crystal; case; theory; remark; result
P63mc phase of GaN incorporating 1.2×10²¹ S atoms per cm³ in place of 2.78% of its N atoms; neutral dopants in a periodic supercell, undoped r2SCAN lattice parameters, without SOC; TASK on r²SCAN geometries; not checked against measurements; Fermi level position above the CBM 1.304 eV
P63mc phase of ZnO incorporating 2.6×10²¹ Si atoms per cm³ in place of 6.25% of its Zn atoms; neutral dopants in a periodic supercell, undoped r2SCAN lattice parameters, without SOC; TASK on r²SCAN geometries; "not checked against measurements; the Fermi level is uncertain"; Fermi level position above the CBM 2.264 eV
β-Ga2O3 (C2/m) with 8.33% Si occupancy of the Ga sublattice (N_Si = 3.2×10²¹ cm⁻³); uncharged dopants in a regular array, each next to 4 oxygen atoms, r2SCAN lattice as before doping, SOC ignored; LAK on r²SCAN geometries; not checked against measurements; E_F − E_CBM of the pure host at equal electron concentration with a homogeneous compensating background charge 1.889 eV
Bi-doped SiGe (F-43m, 7.3×10²⁰ cm⁻³, 3.12% of Si sites substituted); chemically ordered alloy, periodic neutral impurities, r2SCAN lattice of the undoped host, spin-orbit coupling neglected; TASK on r²SCAN geometries; "not checked against measurements; the band is ill-defined at some k-points; the Fermi level is uncertain"; Fermi level position above the CBM 0.222 eV
P63mc phase of ZnO incorporating 1.2×10²¹ In atoms per cm³ in place of 2.78% of its Zn atoms; neutral dopants in a periodic supercell, undoped r2SCAN lattice parameters, without SOC; HSE06 on r²SCAN geometries; not checked against measurements; E_F − E_CBM of the pure host at equal electron concentration with a homogeneous compensating background charge 1.214 eV
β-Ga2O3 (C2/m) with 5.56% Br occupancy of the O sublattice (N_Br = 3.2×10²¹ cm⁻³); periodic array of neutral dopants, site beside 3 Ga (1 of them tetrahedral), at the undoped r2SCAN lattice, no spin-orbit coupling; TASK on r²SCAN geometries; "not checked against measurements; forms that distort the whole host were lower"; Fermi level position above the CBM 1.637 eV
InGaZnO4 (R3m) with Nb on 6.25% of the Ga sites (7.7×10²⁰ cm⁻³); crystal with Ga and Zn in separate layers, periodic array of neutral dopants, at the undoped r2SCAN lattice, site symmetry m, no spin-orbit coupling; r²SCAN; "not checked against measurements; another form is close in energy, and other methods may prefer it"; "Fermi level relative to the conduction band minimum in the rigid-band model of the undoped host with the same number of electrons 1.000 eV; DOS at the Fermi level in the rigid-band approximation (undoped host, same electron density) 1.5e+21 per eV per cm³"
P63mc phase of ZnO incorporating 1.2×10²¹ Sb atoms per cm³ in place of 2.78% of its Zn atoms; periodic impurity array (q = 0), undoped r2SCAN latt. params., site sym. 3m, w/o SOC; HSE06 on r²SCAN geometries; "not checked against measurements; another form is close in energy, and other methods may prefer it"; E_F − E_CBM of the pure host at equal electron concentration with a homogeneous compensating background charge 1.214 eV
heavily doped InGaZnO4 (R3m) in which 1.4×10²¹ cerium atoms per cm³ replace 11.1% of the gallium atoms; Ga and Zn ordered into separate layers, periodic impurities in the neutral charge state, lattice vectors from r2SCAN before doping, SOC off; TASK on r²SCAN geometries; "not checked against measurements; dopant states pin the Fermi level, so the carrier count is an estimate"; "Fermi level relative to the conduction band minimum in the rigid-band model of the undoped host with the same number of electrons 0.491 eV; DOS at the Fermi level in the rigid-band approximation (undoped host, same electron density) 8.8e+20 per eV per cm³"
3C-SiC (F-43m) with As on 0.926% of the C sites (4.5×10²⁰ cm⁻³); periodic array of neutral dopants, at the undoped r2SCAN lattice, no spin-orbit coupling; r²SCAN; not checked against measurements; "Fermi level relative to the conduction band minimum in the rigid-band model of the undoped host with the same number of electrons 0.305 eV; DOS at the Fermi level in the rigid-band approximation (undoped host, same electron density) 2.3e+21 per eV per cm³"
β-Ga2O3 (C2/m) with Br on 2.78% of the O sites (1.6×10²¹ cm⁻³); periodic array of neutral dopants, site beside 3 Ga (1 of them tetrahedral), at the undoped r2SCAN lattice, no spin-orbit coupling; r²SCAN; "not checked against measurements; forms that distort the whole host were lower"; E_F − E_CBM of the pure host at equal electron concentration with a homogeneous compensating background charge 1.364 eV
Se-doped InP (F-43m, 7.3×10²⁰ cm⁻³, 3.7% of P sites substituted); ordered neutral dopants, r2SCAN+rVV10 lattice parameters of the pristine host, spin-orbit coupling neglected; LAK on r²SCAN geometries; "not checked against measurements; the sampled k-points may miss some valleys"; E_F − E_CBM of the pure host at equal electron concentration with a homogeneous compensating background charge 0.838 eV
Sb-doped SiGe (F-43m, 2.2×10²⁰ cm⁻³, 0.926% of Si sites substituted); chemically ordered alloy, periodic neutral impurities, r2SCAN lattice of the undoped host, spin-orbit coupling neglected; r²SCAN; not checked against measurements; "Fermi level relative to the conduction band minimum in the rigid-band model of the undoped host with the same number of electrons 0.105 eV; DOS at the Fermi level in the rigid-band approximation (undoped host, same electron density) 3.1e+21 per eV per cm³"
3C-SiC (F-43m) with Sb on 3.12% of the Si sites (1.5×10²¹ cm⁻³); periodic array of neutral dopants, at the undoped r2SCAN lattice, no spin-orbit coupling; TASK on r²SCAN geometries; not checked against measurements; Fermi level position above the CBM 0.681 eV
P63mc phase of ZnO incorporating 1.2×10²¹ Mo atoms per cm³ in place of 2.78% of its Zn atoms; periodic impurity array (q = 0), undoped r2SCAN latt. params., site sym. 3m, w/o SOC; r²SCAN; "not checked against measurements; the Fermi level is uncertain"; Fermi level position above the CBM 1.627 eV
cubic SiC (3C, F-43m) with 3.7% of the silicon atoms replaced by tellurium (1.8×10²¹ cm⁻³); periodic impurity array (q = 0), undoped r2SCAN latt. params., site sym. -43m, w/o SOC; r²SCAN; "not checked against measurements; another form is close in energy, and other methods may prefer it"; E_F − E_CBM of the pure host at equal electron concentration with a homogeneous compensating background charge 1.061 eV